{"compound": "glassy InGaZnO4", "system": "O atom (neighbours Ga at 1.88 Å (which has 4 O), Ga at 1.90 Å (4 O), In at 2.12 Å (5 O); 2.72 Å from the defect) at an O vacancy (charge +1; the missing O was bonded to 2 In and 2 Ga; nearest metals In at 2.0 Å, Ga at 2.1 Å, Ga at 2.3 Å, In at 2.6 Å and Zn at 2.9 Å)", "method": "LAK on r²SCAN geometries", "remark": "not checked against measurements; a learned potential made the glass; it may ionize in a larger cell; this form is never the stable one in HSE06", "Fermi contact coupling A_iso of ¹⁷O [MHz]": -129, "principal ¹⁷O HFCC (smallest in magnitude) [MHz]": -116, "intermediate-magnitude principal value of the ¹⁷O hyperfine tensor [MHz]": -116, "¹⁷O hyperfine tensor eigenvalue of greatest magnitude [MHz]": -154}